Calculated properties

Crystal  Space group  Functional  Remark  Result
ordered Mg0.25Hg0.75Se  No. 12  PET-MAD-S 1.6 (machine-learned potential)  without LO-TO splitting  highest optical phonon frequency at Γ 234 1/cm
TaWIrPt5  No. 38  r2SCAN+rVV10  -  DOS within ~0.2 eV of E_F 0.577 states/eV per atom